crystal, space group, method, result
CuMn2Se6Tl2, C2/m, DFT-r2SCAN, minimum copper–selenium bond distance d_min 2.51 Å; minimum manganese–selenium bond distance d_min 2.51 Å; minimum thallium–selenium bond distance d_min 3.16 Å
AcScO3, Imma, DFT-r2SCAN, minimum scandium–oxygen bond distance d_min 2.09 Å; minimum actinium–oxygen bond distance d_min 2.48 Å
ordered Cu3Sn0.5Si0.5, Pmm2, DFT-r2SCAN, nearest-neighbour Cu–Cu distance 2.49 Å; minimum copper–silicon bond distance d_min 2.53 Å; minimum copper–tin bond distance d_min 2.66 Å
HfBr4, P2/c, r2SCAN+rVV10, minimum hafnium–bromine bond distance d_min 2.46 Å